First-principles data

the gas-phase ligand exchange Ta((CH3)3CN)(N(CH3)2)3 + AlH(CH3)2 → TaH((CH3)3CN)(N(CH3)2)2 + Al(N(CH3)2)(CH3)2 was studied in ωB97X-D3(BJ), where its Ta-N distance (reacting bond in the first reactant) equals 2.00 Å, its Ta-N Mayer bond order (reacting bond in the first reactant) equals 1.06, its Hirshfeld charge on the Ta in the first reactant equals 0.67 e, its Al-H distance (reacting bond in the second reactant) equals 1.59 Å, its Al-H Mayer bond order (reacting bond in the second reactant) equals 0.94 and its Hirshfeld charge on the Al in the second reactant equals 0.55 e.

the reaction of Ta(NH2)2F3 with NH3 to form Ta(NH2)3F2 and HF in the gas phase was studied in ωB97X-D3(BJ), where its Ta-N distance (new bond in the first product) equals 1.99 Å, its Ta-N Mayer bond order (new bond in the first product) equals 1.14, its Hirshfeld charge on the Ta in the first product equals 0.82 e, its H-F distance (new bond in the second product) equals 0.93 Å and its H-F Mayer bond order (new bond in the second product) equals 0.97.

the gas-phase protolysis Ta((CH3)3CN)(N(CH3)2)3 + H2O2 → Ta((CH3)3CN)(N(CH3)2)2(OOH) + HN(CH3)2 was studied in ωB97X-D3(BJ), where its Ta-N distance (reacting bond in the first reactant) equals 2.00 Å, its Ta-N Mayer bond order (reacting bond in the first reactant) equals 1.06, its Hirshfeld charge on the Ta in the first reactant equals 0.67 e, its H-O distance (reacting bond in the second reactant) equals 0.97 Å and its H-O Mayer bond order (reacting bond in the second reactant) equals 0.98.

Within ωB97X-D3(BJ), the reaction of Ta(CH3)(NH2)2Cl2 with NH3 to form Ta(NH2)3Cl2 and CH4 in the gas phase is found to have a Ta-N distance (new bond in the first product) of 1.99 Å, a Ta-N Mayer bond order (new bond in the first product) of 1.22, a Hirshfeld charge on the Ta in the first product of 0.71 e, a H-C distance (new bond in the second product) of 1.10 Å and a H-C Mayer bond order (new bond in the second product) of 1.00.

Within ωB97X-D3(BJ), an intermediate of the gas-phase ligand exchange Ta((CH3)3CN)(N(CH3)2)3 + BH3 → TaH((CH3)3CN)(N(CH3)2)2 + BH2N(CH3)2 (singlet state, after bond formation but before bond cleavage) is found to have a Ta-N distance (bond that the reaction breaks) of 2.19 Å, a Ta-N Mayer bond order (bond that the reaction breaks) of 0.53, a B-H distance (bond that the reaction breaks) of 1.26 Å, a B-H Mayer bond order (bond that the reaction breaks) of 0.74, a Ta-H distance (bond that the reaction forms) of 2.15 Å and a Ta-H Mayer bond order (bond that the reaction forms) of 0.19.